DFT results

Task: estimate the r2SCAN+U+rVV10 result for In2TiBr2Cl4 (C2/m).
Answer: enthalpy of formation -1.31 eV atom⁻¹